compound & space group & theory & result \\
\hline
Y2RhCu2 & C2/m, no. 12 & DFT (r2SCAN) & N(E_F) 0.50 per eV per atom \\
Li3BiI6 & C2 & r²SCAN+rVV10 & atomic volume 33.3 Å³/atom \\
Cs2Ac2Ti3O10 & I4/mmm, no. 139 & DFT (r2SCAN) & Cs-site V_zz 10.6 ×10²¹ V/m²; EFG asymmetry parameter η at the Cs site 0.00; size of the Cs NMR quadrupolar coupling C_Q 0.876 MHz; maximum cesium nuclear quadrupole resonance (NQR) frequency 0.188 MHz; Ac-site V_zz 2.15 ×10²¹ V/m²; EFG asymmetry parameter η at the Ac site 0.00 \\
CuIn4SnS8 & R3m, no. 160 & DFT (r2SCAN) & spectral extent of optical hyperbolicity 0.00 eV; average imaginary part of the interband relative permittivity (800–2500 nm) 1.3 \\
TlSbF6 & R-3m & DFT (r2SCAN) & electron DOS mass m_de 2.0 m₀; N_C (300 K) 7.3e+19 per cm³; gap to the next-higher conduction band 2.57 eV; effective hole mass 3.2 m₀; m_h* (DOS) 11 m₀; N_v at 300 K 9.5e+20 per cm³ \\
Y3Ir2Ag & P4/mmm, no. 123 & DFT (r2SCAN) & spectral extent of optical hyperbolicity 0.00 eV; average imaginary part of the interband relative permittivity (800–2500 nm) 30 \\
NaSm(SeO3)(SeO4) & P2_1/c, no. 14 & DFT (r2SCAN) & electron mass 16° off the c-axis 1.2 m₀; conduction-band effective mass along b 2.5 m₀; electron effective mass m* along a direction tilted 16° from the reciprocal axis a* 4.6 m₀ \\
Ba8Ti3Nb4O24 & P3m1, no. 156 & DFT (r2SCAN) & hull distance 20 meV atom⁻¹; crystal binding energy relative to isolated atoms 6.45 eV per atom; crystallographic density D_x 6.03 g/cm³ \\
YPt2GaGe & P4/nmm, no. 129 & DFT (r2SCAN) & average Bader volume of Y 15.7 Å^3; average Bader volume of Pt 23.6 Å^3; average Bader volume of Ga 13.8 Å^3; average Bader volume of Ge 15.1 Å^3 \\
BaCuSi2As3 & Pnma & DFT (r2SCAN) & m_e* 0.32 m₀ \\
Ca2Rh3PdGe4 & P-4m2, no. 115 & DFT (r2SCAN) & average Bader volume of Ca 13.4 Å^3; average Bader volume of Rh 21.3 Å^3; average Bader volume of Pd 19.9 Å^3; average Bader volume of Ge 17.4 Å^3 \\
RbZnPO4 & P21 & DFT (r2SCAN) & O 2p orbital occupancy per atom 5.2; O 2p-band center vs. VBM (occupied states) -2.73 eV \\